| Crystal | Space group | System | Theory | Remark | Result |
|---|---|---|---|---|---|
| Y | - | (0001)-oriented film, about 11 Å thick, with Hf for the outermost Y | PBE | - | workfunction 3.92 eV |
| corundum-type Ga₂O₃(0001) surface | - | 6.7 Å film | LDA | doubtful: it includes the strain energy of another functional's geometry | E_surf 1.51 J/m^2 |
| osbornite (TiN) | - | Nb on the Ti site, 1 in 16 | LDA | doubtful: it includes the strain energy of another functional's geometry | substitution energy E_sub 1.56 eV |
| B6N3As2P | P31m | (10-10) surface, 13.4 Å film | HSE06 | - | E_vac − E_CBM 3.57 eV |
| InGaAsBi | Pmm2, No. 25 | neutral Bi monovacancy, under +2.4% of biaxial strain in the (100) plane ({100} on the underlying tetragonal axes), 32-atom cell | RPBE+D3 | - | DOS near E_F (about ±0.4 eV) 0.206 states/eV per atom |
| SnGe₄Si(112̄0) surface | P3m1, No. 156 | 6.1 Å film, hydrogen-capped | r²SCAN | - | E_vac − E_CBM 3.27 eV |
| RhSn | P213 | (001) surface, 10.2 Å film | PW91 | - | workfunction 4.51 eV |
| Ca₂SrPBi | - | (110)-oriented film, about 9 Å thick (on the ordered crystal's own axes) | revPBE+D3(BJ) | - | E_vac − E_CBM 3.28 eV |
| TiNbN2 | P-6m2 | (11-20) surface, 7.4 Å film | PBE | - | DOS near E_F (about ±0.2 eV) 0.755 states/eV per atom |
| ordered Si₀.₅Ge₀.₂₅Sn₀.₂₅(112̄0) surface | R3m, No. 160 | 8.2 Å film, hydrogen-capped | PET-OMat-S (machine-learned potential) | - | surface energy referenced to the bulk and molecular H₂ 0.042 J/m^2 |
| L10 NiPt(1 1 0) surface | - | 7.7 Å film | PBE | - | E_surf 2.02 J/m^2 |
| In6GaAlN8 | P3m1 | neutral N interstitial, 32-atom cell | LDA | - | calculated widest band gap in the vicinity of the Fermi level 0.608 eV; calculated energy gap between occupied and unoccupied states 0.000 eV |
| Mn₂Fe₃ | Fmmm, No. 69 | - | MEAM (force field) | - | volume 11.9 Å³ per atom |
| α-quartz GeO₂(0001) surface | P3₁21, No. 152 | 5.6 Å film | PBEsol+D3 | - | E_surf 1.89 J/m^2 |
| TaNbAl6 | C2/m | (010) surface, 7.7 Å film | PBEsol | - | E_surf 2.20 J/m^2 |
| TiTaCN(112̄0) surface | R3m, No. 160 | 7.7 Å film | PBEsol | - | workfunction 3.67 eV |